Formula, Case, Theory, Result
amino-functionalized m-HfO₂(001) with bridging NH₂ at 3.8 per nm² and bridging OH at 3.8 per nm², "recoil ejection of H from the surface, single recoil event of 6.002 eV, H knocked outward at 0° to the surface normal, starting 1.39 Å below the highest atom, 1 H-O bond to the substrate, 1.06 nm² supercell at 0 K", r2SCAN molecular dynamics, rise in potential energy 40.21 fs into the simulation 5.18 eV
"initially bare Mo(110), then modified (added H: 10.7 per nm²)", "recoil ejection of H from the surface, kick along the outward normal to the H atom, which has 3 H-Mo bonds to the surface and is outermost, 0.84 nm² cell at 0 K, one trajectory after a recoil of 3.305 eV", r2SCAN molecular dynamics, rise in potential energy 2.2 fs into the simulation 0.53 eV; rise in potential energy 4.75 fs into the simulation 1.56 eV; rise in potential energy 7.53 fs into the simulation 2.37 eV; rise in potential energy 12.43 fs into the simulation 2.89 eV; rise in potential energy 19.59 fs into the simulation 3.07 eV